{"compound": "hexagonal La2O3", "space_group": "P-3m1", "system": "F on O's site next to Zr on La's site, charge -1, spin 1/2, on the O site with 6 La at a mean 2.73 Å, about C1 symmetry, nucleus: La with 6 O at 2.35 to 2.93 Å and 1 F at 2.77 Å, with the most spin", "method": "PBEsol on HSE06 geometries", "remark": "the cell is far too small for this state; the isotropic part lacks core polarization", "isotropic ¹³⁹La hyperfine coupling a [MHz]": 33.7, "axial ¹³⁹La hyperfine coupling b (A∥ = a + 2b) [MHz]": 7.99}